Simulation summary

With SevenNet-0 (machine-learned potential), we obtain for tetragonal BaTiO3 a lowest optical phonon at the zone centre (negative if imaginary) of -96.66 cm⁻¹.
With PBE+D3(BJ), we obtain for t-Te (uniaxial strain ∥ [11-20]: +1.5%, transverse dimensions constant) a lowest optical phonon at the zone centre (negative if imaginary) of 77.77 cm⁻¹.
With PET-OMat-S (machine-learned potential), we obtain for cubic AgPd2Ge (space group No. 225) a lowest optical phonon at the zone centre (negative if imaginary) of 108.8 cm⁻¹.
Calculations on a sheet of ZrS2 (+1% biaxial strain in its plane) with DFT (LDA) yield a lowest optical phonon at the zone centre (negative if imaginary) of 160.9 cm⁻¹.
Calculations on Rh2O3 (space group R-3c) (+1.6% biaxial strain in the (0001) plane, other dimensions held) with DFT-PBE yield a lowest optical phonon at the zone centre (negative if imaginary) of 180.5 cm⁻¹.
With DFT (LDA), we obtain for ScAlO3 (space group Pm-3m) a lowest optical phonon at the zone centre (negative if imaginary) of -265.8 cm⁻¹.
Calculations on hexagonal TaRuN2 (space group No. 174) with PET-OMat-S (machine-learned potential) yield a lowest optical phonon at the zone centre (negative if imaginary) of -130.0 cm⁻¹.
With WC, we obtain for rock salt ScS (space group No. 225) (+2% biaxial strain parallel to (001), zero out-of-plane strain) a lowest optical phonon at the zone centre (negative if imaginary) of 281.2 cm⁻¹.
With MACE-MPA-0 (machine-learned potential), we obtain for CdHgPCl (space group Pmm2) (-2.4% biaxial strain in the (010) plane) a lowest optical phonon at the zone centre (negative if imaginary) of 45.92 cm⁻¹.
With AM05, we obtain for cubic Cs2LiInCl6 (space group No. 225) a lowest optical phonon at the zone centre (negative if imaginary) of 47.29 cm⁻¹.
With DFT-PBE, we obtain for ZrHfO4 (space group P-4m2) (+1.2% uniaxial strain along [110]) a lowest optical phonon at the zone centre (negative if imaginary) of 30.61 cm⁻¹ and a mean electronic relative permittivity of 5.264.
With PET-OMat-S+D3(BJ) (machine-learned potential), we obtain for trigonal WMoSe3Te (space group No. 156) a lowest optical phonon at the zone centre (negative if imaginary) of 25.03 cm⁻¹.